| crystal | symmetry | system | method | remark | result |
|---|---|---|---|---|---|
| BAl4As4Sb | I-4m2, tetragonal | +3% shear, axes [100] and [001] | r2SCAN+SOC | - | ΔE vs. the undeformed cell 3.406 meV atom⁻¹; τ_shear 1.637 GPa |
| CdZn3Se2Te2 | Pm, monoclinic | -3.6% (010) biaxial strain, out-of-plane dimension fixed | PET-MAD-S 1.6 (machine-learned potential) | - | ΔE vs. the undeformed cell 28.03 meV atom⁻¹; average in-plane stress (σxx + σyy)/2 (tensile > 0) -4.950 GPa |
| calcium oxide CaO2 | C2/c, monoclinic | +3% uniaxial deformation along [010], cell otherwise fixed | r2SCAN+D4 | - | ΔE vs. the undeformed cell 5.776 meV atom⁻¹; axial stress under uniaxial loading (tensile positive) 4.950 GPa |
| SrLaAsS | R3m, rhombohedral | +1.8% shear, axes [11-20] and [0001] | DFT (PBEsol) | - | ΔE vs. the undeformed cell 1.244 meV atom⁻¹; τ_shear 0.794 GPa |
| 2H-WSe2 | - | -1.5% uniaxial deformation along [11-20] | r2SCAN+D3(BJ) | - | ΔE vs. the undeformed cell 2.976 meV atom⁻¹; axial stress under uniaxial loading (tensile positive) -3.090 GPa |
| tetradymite-type Sb2SeTe2 | - | +6.75% shear, axes [1-100] and [0001] | optPBE-vdW | - | ΔE vs. the undeformed cell 4.459 meV atom⁻¹; τ_shear 0.483 GPa |
| PbSnSSe | R3m | -3% biaxial strain in the (0001) plane | DFT (r2SCAN) | - | ΔE vs. the undeformed cell 13.01 meV atom⁻¹; average in-plane stress (σxx + σyy)/2 (tensile > 0) -2.524 GPa |
| bismuthinite (Bi2S3) | Pnma | -1.6% uniaxial strain along [001] | r2SCAN+D3(BJ)-ATM | - | ΔE vs. the undeformed cell 1.144 meV atom⁻¹; axial stress under uniaxial loading (tensile positive) -0.920 GPa |
| Ag2AsS3 | Imm2, orthorhombic | (100) in-plane biaxial strain of -1.5% | DFT (PBEsol) | - | ΔE vs. the undeformed cell 2.681 meV atom⁻¹; average in-plane stress (σxx + σyy)/2 (tensile > 0) -1.336 GPa |
| ZrS3 | P21/m | +2% uniaxial strain along [100], other dimensions held | r2SCAN+D3(BJ) | - | ΔE vs. the undeformed cell 2.678 meV atom⁻¹; axial stress under uniaxial loading (tensile positive) 1.976 GPa |
| MoPt2-type VNi2 | - | (010) in-plane biaxial strain of +0.8% | MEAM (force field) | doubtful: it relaxed to a cell whose proportions differ from the given one's by over 8% | ΔE vs. the undeformed cell 2.409 meV atom⁻¹; average in-plane stress (σxx + σyy)/2 (tensile > 0) 3.885 GPa |
| 3R-AgInO2 | - | +1% uniaxial deformation along [11-20] | DFT (PBEsol) | - | ΔE vs. the undeformed cell 0.480 meV atom⁻¹; axial stress under uniaxial loading (tensile positive) 1.276 GPa |
| orthorhombic V2O5 | Pmmn, orthorhombic | (100) in-plane biaxial strain of +1.5% | DFT (PBEsol) | - | ΔE vs. the undeformed cell 1.761 meV atom⁻¹; average in-plane stress (σxx + σyy)/2 (tensile > 0) 1.421 GPa |
| B3N2P | I-4m2, tetragonal | (110) in-plane biaxial strain of +0.75% | GFN1-xTB (tight binding) | - | ΔE vs. the undeformed cell 1.563 meV atom⁻¹; average in-plane stress (σxx + σyy)/2 (tensile > 0) 4.245 GPa |
| Cu2Sc2STe3 | C2, monoclinic | (100) in-plane biaxial strain of +0.5% | r2SCAN+D3(BJ) | - | ΔE vs. the undeformed cell 0.346 meV atom⁻¹; average in-plane stress (σxx + σyy)/2 (tensile > 0) 0.485 GPa |
| MgBi2O6 | P42/mnm | +1% biaxial strain in the (001) plane | BEEF-vdW | - | ΔE vs. the undeformed cell 1.247 meV atom⁻¹; average in-plane stress (σxx + σyy)/2 (tensile > 0) 1.768 GPa |
| gamma-TiCu | P4/nmm | +1.5% shear strain between [100] and [001] | EAM (force field) | - | ΔE vs. the undeformed cell 0.736 meV atom⁻¹; τ_shear 1.097 GPa |
| potassium lithium tin telluride K2Li2SnTe4 | Fmm2, orthorhombic | (001) in-plane biaxial strain of +3.6% | DFT (r2SCAN) | - | ΔE vs. the undeformed cell 10.30 meV atom⁻¹; average in-plane stress (σxx + σyy)/2 (tensile > 0) 1.325 GPa |
| ottemannite Sn2S3 | Pnma, orthorhombic | (001) in-plane biaxial strain of -0.5% | r2SCAN+rVV10 | - | ΔE vs. the undeformed cell 0.274 meV atom⁻¹; average in-plane stress (σxx + σyy)/2 (tensile > 0) -0.371 GPa |
| rock-salt GaN | Fm-3m, cubic | (110) in-plane biaxial strain of +4.5% | GFN1-xTB (tight binding) | - | ΔE vs. the undeformed cell 25.73 meV atom⁻¹; average in-plane stress (σxx + σyy)/2 (tensile > 0) 7.960 GPa |
| TeSe2 | C2, monoclinic | -1.6% uniaxial deformation along [010] | optB86b-vdW | doubtful: it relaxed to a cell whose proportions differ from the given one's by over 8% | ΔE vs. the undeformed cell 0.676 meV atom⁻¹; axial stress under uniaxial loading (tensile positive) -0.459 GPa |
| chalcopyrite GaAlN2 | - | (100) in-plane biaxial strain of +2.4% | CHGNet 0.3.0+D3(BJ) (machine-learned potential) | - | ΔE vs. the undeformed cell 5.667 meV atom⁻¹; average in-plane stress (σxx + σyy)/2 (tensile > 0) 3.365 GPa |
| gallium aluminum arsenide Ga2Al3As5 | Cm, monoclinic | -2.4% uniaxial deformation along [100] | DFT (PBEsol) | - | ΔE vs. the undeformed cell 5.096 meV atom⁻¹; axial stress under uniaxial loading (tensile positive) -2.979 GPa |
| Si3GeTe4I4 | P1, triclinic | -2.25% (010) biaxial strain, out-of-plane dimension fixed | PET-OMat-S+D3(BJ) (machine-learned potential) | - | ΔE vs. the undeformed cell 4.628 meV atom⁻¹; average in-plane stress (σxx + σyy)/2 (tensile > 0) -1.020 GPa |